First-principles data

We ran r2SCAN meta-GGA on GdZn (Pm-3m) and found that its net magnetic moment μ is 3.87 μ_B/atom. Experimentally, GdZn (Pm-3m) has a saturation moment per atom of 3.35 μB (CsCl type).
When LaYScMg (F-43m) is calculated with r2SCAN meta-GGA, the net magnetic moment μ is 0.07 μ_B/atom.
When RbAgPuS3 (Cmcm) is calculated with r2SCAN+rVV10, the net magnetic moment μ is 0.00 μ_B/atom.
We ran r2SCAN+U on K2InPuBr6 (P21/c) and found that its net magnetic moment μ is 0.50 μ_B/atom.
When CuPdO2 (Pmmm) is calculated with r2SCAN+U, the net magnetic moment μ is 0.00 μ_B/atom.
We ran r2SCAN meta-GGA on Hf2Co3CuAl2 (P3m1) and found that its net magnetic moment μ is 0.00 μ_B/atom.
When Zr3Co8Au (P3m1) is calculated with r2SCAN meta-GGA, the net magnetic moment μ is 0.86 μ_B/atom.
We ran r2SCAN meta-GGA on TiNi6Ga (P4/mmm) and found that its net magnetic moment μ is 0.07 μ_B/atom.
We ran r2SCAN meta-GGA on FePd3As2 (C2/m) and found that its net magnetic moment μ is 0.00 μ_B/atom.
We ran r2SCAN+U on Sr4Ti3MoO12 (C2/m) and found that its net magnetic moment μ is 0.00 μ_B/atom.
When MnPt3Te8 (R-3m) is calculated with r2SCAN+rVV10, the net magnetic moment μ is 0.27 μ_B/atom.
When Yb2MgReO6 (P21/c) is calculated with r2SCAN meta-GGA, the net magnetic moment μ is 0.10 μ_B/atom.
When orthorhombic M-type LaFe12O19 is calculated with r2SCAN+U, the net magnetic moment μ is 0.66 μ_B/atom.
When CrP2O7 (C2/c) is calculated with r2SCAN+U, the net magnetic moment μ is 0.20 μ_B/atom.
When Ce3MnBi5 (P63/mcm) is calculated with r2SCAN+rVV10, the net magnetic moment μ is 0.75 μ_B/atom.
We ran r2SCAN+rVV10 on C12H9ClMnN8 (P-1) and found that its net magnetic moment μ is 0.00 μ_B/atom.
We ran r2SCAN meta-GGA on FeCo2Pt3 (Cmmm) and found that its net magnetic moment μ is 1.44 μ_B/atom.
When KAgZnCl5 (C2/c) is calculated with r2SCAN+rVV10, the net magnetic moment μ is 0.00 μ_B/atom.
When CuCdNp2O8 (Cmmm) is calculated with r2SCAN meta-GGA, the net magnetic moment μ is 0.00 μ_B/atom.
We ran r2SCAN+U on Mo4O11 (P1) and found that its net magnetic moment μ is 0.00 μ_B/atom.
When Ca2Ni21B6 (Fm-3m) is calculated with r2SCAN meta-GGA, the net magnetic moment μ is 0.00 μ_B/atom.
We ran r2SCAN meta-GGA on VP4 (C2/m) and found that its net magnetic moment μ is 0.00 μ_B/atom.
We ran r2SCAN meta-GGA on Ag2Sc2PuS6 (C2/m) and found that its net magnetic moment μ is 0.00 μ_B/atom.
When MnGe2F6 (C2/c) is calculated with r2SCAN+U, the net magnetic moment μ is 0.56 μ_B/atom.
When CoGa (C2/m) is calculated with r2SCAN meta-GGA, the net magnetic moment μ is 0.00 μ_B/atom.
When Ba2IrGaN (P4/mmm) is calculated with r2SCAN+rVV10, the net magnetic moment μ is 0.00 μ_B/atom.
We ran r2SCAN meta-GGA on Ti6CoGa2 (P-62m) and found that its net magnetic moment μ is 0.00 μ_B/atom.
When NaNpVCl6 (P-31c) is calculated with r2SCAN+U+rVV10, the net magnetic moment μ is 0.00 μ_B/atom.
When C14H12CuN4O4 (C2/c) is calculated with r2SCAN+rVV10, the net magnetic moment μ is 0.03 μ_B/atom.
When RbCaCoBr5 (C2/c) is calculated with r2SCAN+U+rVV10, the net magnetic moment μ is 0.00 μ_B/atom.
We ran r2SCAN meta-GGA on TiVCu (P4/nmm) and found that its net magnetic moment μ is 0.00 μ_B/atom.
When Cs3Ta2OCl10 (I4/mmm) is calculated with r2SCAN+rVV10, the net magnetic moment μ is 0.06 μ_B/atom.